At the DFT (LDA) level, Co substituting for Ge in chalcopyrite ZnGeP2 in I-42d (1 in 8) (remark: doubtful: it includes the strain energy of another functional's geometry) shows an energy of substitution of 0.98 eV.
According to DFT-r2SCAN, a zinc-for-platinum substitution in fluorite-type PtSn$_2$ in Fm$\bar{3}$m, no. 225 (site fraction 1/8) (remark: doubtful) has an energy of substitution of 2.02 eV.
At the DFT-r2SCAN level, a lithium-for-copper substitution (site 2 of 3) in Ca$_2$MgCu$_4$Ga$_3$ in C222, no. 21 (site fraction 1/12) shows an energy of substitution of 0.07 eV.
According to r²SCAN+rVV10, a gold-for-copper substitution in Ta$_2$CuAl$_5$ in P4/mmm, no. 123 (site fraction 1/4) has an energy of substitution of 0.24 eV.
At the DFT-HSE06 level, a gallium-for-silicon substitution in thortveitite-type In$_2$Si$_2$O$_7$ (site fraction 1/8) shows an energy of substitution of 6.15 eV.
According to r²SCAN+D3(BJ), a potassium-for-barium substitution in BaLaF$_5$ in C2/c, no. 15 (site fraction 1/6) (remark: doubtful: it includes the strain energy of another functional's geometry) has an energy of substitution of 7.37 eV.
At the r²SCAN+SOC level, a tellurium-for-antimony substitution (next to 4 Ga) in Ga$_2$AlSb$_3$ in P31m, no. 157 (site fraction 1/18) (remark: doubtful: it includes the strain energy of another functional's geometry) shows an energy of substitution of 0.38 eV.
According to PET-OMat-S (machine-learned potential), Co substituting for Ta in Ta2N in P-31m (1 in 18) has an energy of substitution of 2.38 eV.